DFT results

crystal, space group, functional, result
ordered Hf0.5Ti0.5Pd3, "P4/mmm, No. 123", PET-OMat-S (machine-learned potential), heat of formation -0.8 eV atom⁻¹
HfNb3Si2C6, "P3m1, No. 156", r²SCAN, D_calc 6.142 g/cm^3; mean NN distance 1.990 angstrom; cell parameter a 3.306 angstrom; cell length c 16.72 angstrom; mean distance d_avg of the 4 nearest atoms from the Nb site 2.077 angstrom